Calculated properties

amorphous As23Ga17Se60; r2SCAN+rVV10 (remark: a learned potential made the glass); density: 4.534 g/cm³; Young's modulus: 22.042 GPa; mean coordination: 2.723; mean bond length: 2.425 Å; formation energy: -0.260 eV/atom
amorphous Co₀.₆₃W₀.₁B₀.₂₇; r²SCAN (remark: a learned potential made the glass); density: 9.89 g/cm³